DFT results

[r²SCAN] SrNiZr2N4 (space group Cmcm): magnetic moment = 0.00 μB per atom
[r²SCAN] Zr6FeSe2 (space group P-62m): magnetic moment = 0.13 μB per atom
[r²SCAN] CoPdAl2 (space group #123): magnetic moment = 0.21 μB per atom
[r²SCAN] V2Co2Pd (space group P4/mbm): magnetic moment = 0.00 μB per atom